Computed values

r2SCAN on r2SCAN+rVV10 geometries predicts that a surface Ga atom (bonded to 3 As, and to N of the adsorbate; 0.2 Å below the adsorbate-free surface's top heavy atom) beside intact adsorbed HfCp(NMe2)3 on bare GaAs(110) surface (coverage 0.74 per nm²) has a Bader charge on Ga in the ground state of 0.87 e and a Bader charge on Ga in the core-hole state, including the charge of the hole of 0.84 e.